r2SCAN with HSE06 band edges run on InAl3As4 (space group P-43m), Co on In's site, an ordered alloy, in the growth that favours it most, with chemical potentials relative to the elements of -0.17 eV for Co and -0.44 eV for In (remark: not converged with the cell's size; not checked against measurements) finished: E_form at the VBM (q = 0) = 1.76 eV
r2SCAN with HSE06 band edges run on tetragonal ordered In0.5Al0.5P (space group P-4m2), Ru_i defect, in the growth that favours it most, with chemical potentials relative to the elements of -0.72 eV for Ru (remark: a lower state may be missing; not checked against measurements) finished: E_form at the VBM (q = +2) = 1.70 eV, E_form at the VBM (q = +1) = 2.33 eV, E_form at the VBM (q = 0) = 3.43 eV, E_form at the VBM (q = -1) = 5.23 eV, E_form at the VBM (q = -2) = 7.21 eV, formation energy ΔEf with the Fermi level at the center of the bandgap = 3.43 eV
r2SCAN with HSE06 band edges run on ferroelectric orthorhombic HfO2, Co_i defect, in the growth that favours it most, with chemical potentials relative to the elements of 0 eV for Co (remark: a lower state may be missing; not checked against measurements) finished: E_form at the VBM (q = -2) = 14.33 eV
r2SCAN with HSE06 band edges run on hafnon (HfO4Si), Ce_Hf defect, in the growth that favours it most, with chemical potentials relative to the elements of -8.97 eV for Ce and -9.45 eV for Hf (remark: not checked against measurements) finished: E_form at the VBM (q = 0) = 0.70 eV, E_form at the VBM (q = -1) = 4.80 eV, E_form at the VBM (q = -2) = 12.59 eV, formation energy ΔEf with the Fermi level at the center of the bandgap = 0.70 eV
r2SCAN with HSE06 band edges run on α-quartz GeO2 (space group P3121), Pd_Ge defect, in the growth that favours it most, with chemical potentials relative to the elements of -0.08 eV for Pd and -3.08 eV for Ge (remark: an unsure finite-size correction; not checked against measurements) finished: E_form at the VBM (q = -3) = 17.83 eV, E_form at the VBM (q = -4) = 23.11 eV
r2SCAN with HSE06 band edges run on cubic ordered Ga0.25Al0.75P (space group P-43m), Ni_Ga defect, an ordered alloy, in the growth that favours it most, with chemical potentials relative to the elements of -0.66 eV for Ni and -0.74 eV for Ga (remark: an unsure finite-size correction; not checked against measurements) finished: E_form at the VBM (q = -3) = 7.87 eV
r2SCAN+rVV10 with HSE06 band edges + a hydrogenic model with r2SCAN's band mass run on In3AlAs4 (space group P-43m), interstitial Li, an ordered alloy, in the growth that favours it most, with chemical potentials relative to the elements of -0.92 eV for Li (remark: a lower state may be missing; not checked against measurements) finished: E_form at the VBM (q = 0) = 0.43 eV
r2SCAN+rVV10 with HSE06 band edges run on tetragonal ordered AlSb0.5As0.5 (space group P-4m2), Li_i defect, an ordered alloy, in the growth that favours it most, with chemical potentials relative to the elements of -0.85 eV for Li (remark: a lower state may be missing; not checked against measurements) finished: E_form at the VBM (q = +1) = -0.44 eV, formation energy ΔEf with the Fermi level at the center of the bandgap = 0.22 eV
HSE run on cubic O3Y2 (space group Ia-3), Fe_Y defect, on the 8a site with 6 O neighbours at a mean 2.28 Å, with the pure elements as reservoirs (remark: a hybrid suits this metal reservoir poorly; not checked against measurements) finished: E_form at the VBM (q = -2) = 14.75 eV
r2SCAN with HSE06 band edges run on cubic ordered Mg0.25Zn0.75Se (space group P-43m), Ti_Zn defect, an ordered alloy, in the growth that favours it most, with chemical potentials relative to the elements of -0.95 eV for Ti and -0.01 eV for Zn (remark: not checked against measurements) finished: E_form at the VBM (q = +2) = -1.41 eV, E_form at the VBM (q = +1) = -0.66 eV, E_form at the VBM (q = 0) = 1.04 eV, formation energy ΔEf with the Fermi level at the center of the bandgap = 0.66 eV
r2SCAN with HSE06 band edges + a hydrogenic model with r2SCAN's band mass run on cubic ordered ZnSe0.25S0.75 (space group P-43m), I_S defect, an ordered alloy, in the growth that favours it most, with chemical potentials relative to the elements of -1.06 eV for I and -1.97 eV for S (remark: not converged with the cell's size; not checked against measurements) finished: E_form at the VBM (q = 0) = 1.85 eV
r2SCAN with HSE06 band edges run on c-BP, Bi_B defect, in the growth that favours it most, with chemical potentials relative to the elements of 0 eV for Bi and -0.96 eV for B (remark: not converged with the cell's size; an unsure finite-size correction; not checked against measurements) finished: E_form at the VBM (q = +2) = 5.09 eV
r2SCAN with HSE06 band edges run on Dy2O3 (space group Ia-3), P on Dy's site, on the 8a site with 6 O neighbours at a mean 2.28 Å, with chemical potentials relative to the elements of 0 eV for P and 0 eV for Dy (remark: the guest's 4f shell is frozen; not checked against measurements) finished: E_form at the VBM (q = +2) = 0.38 eV
r2SCAN with HSE06 band edges run on luzonite-type Ga0.75Al0.25As, W_Ga defect, an ordered alloy, in the growth that favours it most, with chemical potentials relative to the elements of 0 eV for W and -0.75 eV for Ga (remark: the defect may not keep this charge in a larger cell; not checked against measurements) finished: E_form at the VBM (q = -2) = 6.57 eV
r2SCAN with HSE06 band edges run on normal spinel Al2MgO4, Ni_i defect, in the growth that favours it most, with chemical potentials relative to the elements of 0 eV for Ni (remark: a lower state may be missing; an unsure finite-size correction; not checked against measurements) finished: E_form at the VBM (q = +4) = -3.77 eV, E_form at the VBM (q = +3) = -3.26 eV
r2SCAN with HSE06 band edges + a hydrogenic model with r2SCAN's band mass run on cubic O3SrTi (space group Pm-3m), K_i defect, in the growth that favours it most, with chemical potentials relative to the elements of 0 eV for K (remark: a lower state may be missing; not checked against measurements) finished: E_form at the VBM (q = 0) = 6.00 eV
r2SCAN with HSE06 band edges run on alpha-O2Te, Gd_Te defect, in the growth that favours it most, with chemical potentials relative to the elements of -8.8 eV for Gd and -0.97 eV for Te (remark: not converged with the cell's size; the guest's 4f shell is frozen; not checked against measurements) finished: E_form at the VBM (q = +2) = 0.23 eV, E_form at the VBM (q = +1) = 1.01 eV, E_form at the VBM (q = -1) = 3.01 eV, formation energy ΔEf with the Fermi level at the center of the bandgap = 0.93 eV
r2SCAN+rVV10 with HSE06 band edges run on Al4Sb3As (space group P-43m), Au on Al's site, an ordered alloy, in the growth that favours it most, with chemical potentials relative to the elements of -0.42 eV for Au and -0.48 eV for Al (remark: the defect may not keep this charge in a larger cell; not checked against measurements) finished: E_form at the VBM (q = +2) = 2.38 eV
HSE run on CaF2 (space group Fm-3m), Pb on Ca's site, with the pure elements as reservoirs (remark: not checked against measurements) finished: E_form at the VBM (q = -4) = 40.26 eV
HSE run on stibnite S3Sb2, Bi_S defect, on the 4c site with 3 Sb neighbours at a mean 2.75 Å, with the pure elements as reservoirs (remark: not checked against measurements) finished: E_form at the VBM (q = +5) = -1.68 eV, E_form at the VBM (q = +3) = -0.85 eV, E_form at the VBM (q = -1) = 2.73 eV
r2SCAN with HSE06 band edges run on cubic AsB (space group F-43m), Bi_As defect, in the growth that favours it most, with chemical potentials relative to the elements of -0.05 eV for Bi and 0 eV for As (remark: not checked against measurements) finished: E_form at the VBM (q = 0) = 2.68 eV, formation energy ΔEf with the Fermi level at the center of the bandgap = 2.68 eV
HSE run on ZnInGaO4 (space group R3m), La on Ga's site, with the pure elements as reservoirs (remark: a hybrid suits this metal reservoir poorly; not checked against measurements) finished: E_form at the VBM (q = +2) = -2.26 eV
r2SCAN with HSE06 band edges run on monoclinic yttrium aluminum nitride YAl3N4 (space group Cm), Se_N defect, an ordered alloy, on the 2a site with 4 Al neighbours at a mean 2.02 Å, in the growth that favours it most, with chemical potentials relative to the elements of -3.08 eV for Se and -2.89 eV for N (remark: the host itself is unstable; the chemical potentials are unsure; not converged with the cell's size; not checked against measurements) finished: E_form at the VBM (q = +1) = -2.17 eV, formation energy ΔEf with the Fermi level at the center of the bandgap = -0.31 eV
r2SCAN+rVV10 with HSE06 band edges + a polaron self-interaction correction run on Mg3CdTe4 (space group P-43m), Na on Mg's site, an ordered alloy, in the growth that favours it most, with chemical potentials relative to the elements of -1.67 eV for Na and -1.96 eV for Mg (remark: not converged with the cell's size; not checked against measurements) finished: E_form at the VBM (q = 0) = 1.28 eV
r2SCAN+rVV10 with HSE06 band edges run on triclinic ordered GeSe0.75S0.25 (space group P-1), N_S defect, an ordered alloy, in the growth that favours it most, with chemical potentials relative to the elements of -1.03 eV for N and -0.6 eV for S (remark: the defect may not keep this charge in a larger cell; not checked against measurements) finished: E_form at the VBM (q = +1) = 2.63 eV
r2SCAN+rVV10 with HSE06 band edges + a polaron self-interaction correction run on MgZnSe2 (space group P-4m2), K on Zn's site, an ordered alloy, in the growth that favours it most, with chemical potentials relative to the elements of -2.2 eV for K and -1.53 eV for Zn (remark: not converged with the cell's size; not checked against measurements) finished: E_form at the VBM (q = 0) = 2.03 eV
r2SCAN with HSE06 band edges run on Ta3N5 (space group Cmcm), Gd on Ta's site, on the 4c site with 6 N neighbours at a mean 2.08 Å, with chemical potentials relative to the elements of -3.28 eV for Gd and -1.68 eV for Ta (remark: the guest's 4f shell is frozen; not checked against measurements) finished: E_form at the VBM (q = +2) = 2.01 eV, E_form at the VBM (q = +1) = 2.85 eV
r2SCAN+rVV10 with HSE06 band edges + a hydrogenic model with r2SCAN's band mass run on gamma-InSe (space group R3m), Li_i defect, in the growth that favours it most, with chemical potentials relative to the elements of -1.49 eV for Li (remark: a lower state may be missing; not checked against measurements) finished: E_form at the VBM (q = 0) = 0.65 eV
r2SCAN+rVV10 with HSE06 band edges run on greenockite (CdS), Ar_i defect, in the growth that favours it most, with chemical potentials relative to the elements of 0 eV for Ar (remark: a lower state may be missing; not checked against measurements) finished: E_form at the VBM (q = 0) = 2.09 eV, formation energy ΔEf with the Fermi level at the center of the bandgap = 2.09 eV
r2SCAN with HSE06 band edges run on cubic ordered Ga0.75Al0.25P (space group P-43m), Fe_i defect, an ordered alloy, in the growth that favours it most, with chemical potentials relative to the elements of -0.09 eV for Fe (remark: a lower state may be missing; the defect may not keep this charge in a larger cell; not checked against measurements) finished: E_form at the VBM (q = -2) = 7.92 eV
r2SCAN with HSE06 band edges + a hydrogenic model with r2SCAN's band mass run on Aurivillius-phase Bi2O9SrTa2 (space group Cmc21), Hf_Sr defect, in the growth that favours it most, with chemical potentials relative to the elements of -6.91 eV for Hf and -5.01 eV for Sr (remark: not checked against measurements) finished: E_form at the VBM (q = +1) = 0.17 eV, E_form at the VBM (q = 0) = 3.94 eV
HSE run on sphalerite TeZn, B_Te defect, with the pure elements as reservoirs (remark: not checked against measurements) finished: E_form at the VBM (q = +1) = 5.46 eV, E_form at the VBM (q = 0) = 5.48 eV